Computed values

- wurtzite gallium mononitride, Fe-N pair (Fe_Ga–N_i), charge +2, spin 2, about C1 symmetry, nucleus: Ga with 4 N at 1.94 to 1.97 Å, 3.26 Å from the atom with the most spin: PBEsol on HSE06 geometries (remark: may be spin-contaminated; the isotropic part lacks core polarization) isotropic ⁶⁹Ga hyperfine coupling a 8.99 MHz, axial ⁶⁹Ga hyperfine coupling b (A∥ = a + 2b) 1.78 MHz